Simulation summary

Task: estimate the r2SCAN+rVV10 result for the reaction O-Mn(EtCp)* + H2S → O-Mn(SH)* + EtCpH (co-reactant's ligand exchange; following O-H* + Mn(EtCp)2 → O-Mn(EtCp)* + EtCpH; the grafted Mn is bonded to one O and one OH of the surface) on α-cristobalite SiO2(101) with 4.9 single silanols per nm² (1.63 nm² cell).
Answer: ZPE correction to the activation barrier, relative to the adsorbed state -0.09 eV, zero-point correction to ETS, with the separated reactants as the zero of energy -0.03 eV, zero-point vibrational contribution to ΔE_ads in the pre-reaction state 0.06 eV and ZPE correction to the reaction energy, separated reactants → separated products 0.10 eV

Q: What does r2SCAN+rVV10 give for the reaction GeH3SiH3(g) → GeH3* + SiH3* (dissociative adsorption) at the two atoms of one dimer (bare Ge and bare Ge) on otherwise H-terminated Ge(001)-(2×1) (2.56 nm² cell)?
A: The ZPE correction to the activation barrier, relative to the adsorbed state is 0.01 eV, the zero-point correction to ETS, with the separated reactants as the zero of energy is 0.03 eV, the zero-point vibrational contribution to ΔE_ads in the pre-reaction state is 0.02 eV and the ZPE correction to the reaction energy, separated reactants → product is 0.03 eV.